* Cd1 Cs1 Rb1 Se4 Si1 (Pca2_1): r²SCAN formation energy -1.04 eV atom⁻¹
* S2 Sn2 W1 (P-6m2): vdW-DF-cx formation energy -0.46 eV atom⁻¹
* AgUS3 (Pnma): r²SCAN formation energy -1.07 eV atom⁻¹
* S1 Sn1 (R3m): r2SCAN+rVV10 formation energy -0.43 eV atom⁻¹; vs experiment: S1 Sn1 (Pnma): formation enthalpy -100 kJ/mol, or -0.5182 eV/atom (298 K)
* HfW2N4 (Pbcn): r²SCAN formation energy -1.15 eV atom⁻¹
* Be1 C2 N4 Zn1 (I-42d): r2SCANh formation energy -0.35 eV atom⁻¹
* Sr2VWO6 (P4/mmm): r²SCAN formation energy -2.88 eV atom⁻¹
* Cs1 Hf2 Ni3 Sc1 Te6 (P31m): r²SCAN formation energy -0.97 eV atom⁻¹
* Ta7 Ti1 (R-3m): GGA-PBEsol formation energy 0.02 eV atom⁻¹
* Ga1 Li1 Pt1 Ti1 (F-43m): HSE formation energy -0.91 eV atom⁻¹
* Al2 Mg1 N11 Zr7 (Cm): r²SCAN formation energy -1.72 eV atom⁻¹
* Mg3 Sb2 (P-3m1): optB86b-vdW formation energy -0.40 eV atom⁻¹; vs experiment: formation enthalpy -300.1 kJ/mol
* BeThO3 (Pm-3m): HSE formation energy -3.16 eV atom⁻¹
* Cu1 H1 Mg1 O5 V1 (P2_12_12_1): r²SCAN formation energy -2.00 eV atom⁻¹
* Ba1 Cd4 S5 (P-4m2): r2SCAN+rVV10 formation energy -1.08 eV atom⁻¹
* Ga1 Ge1 N1 O2 (C2/m): r²SCAN formation energy -1.29 eV atom⁻¹
* B1 Pd3 (Pnma): r²SCAN formation energy -0.27 eV atom⁻¹
* Cs6 F28 Pd1 Ta4 (P-1): r2SCAN+rVV10 formation energy -3.34 eV atom⁻¹
* La2CuFeO6 (R-3): r2SCAN+U formation energy -2.57 eV atom⁻¹
* Cu1 Rb3 S4 Ti1 (C222_1): HSE formation energy -1.28 eV atom⁻¹
* Cs8Mg3Zn9Te16 (P2): r²SCAN formation energy -0.96 eV atom⁻¹
* Au2 Ga1 In1 Te4 (I222): r²SCAN formation energy -0.31 eV atom⁻¹
* Ga4 Ge3 O12 (C2/m): r²SCAN formation energy -1.95 eV atom⁻¹
* InGaAl2Bi3As (Pmm2): r²SCAN formation energy -0.12 eV atom⁻¹